Simulation summary

Q: What does PET-MAD-S 1.6+D3(BJ) (machine-learned potential) give for Ca2PbSnF8 [P4mm]?
A: The softest optical mode frequency at q = 0 (negative if unstable) is -82.31 1/cm.

Task: estimate the r2SCAN meta-GGA result for AlH3 [R-3c].
Answer: softest optical mode frequency at q = 0 (negative if unstable) 324.1 1/cm

Task: estimate the rev-vdW-DF2 result for cinnabar mercury telluride (at 0.5 GPa).
Answer: softest optical mode frequency at q = 0 (negative if unstable) 22.78 1/cm

Q: What does PET-OMat-S (machine-learned potential) give for ThRh2Si2 [I4/mmm] (+1.2% biaxial strain in the (100) plane)?
A: The softest optical mode frequency at q = 0 (negative if unstable) is 104.6 1/cm.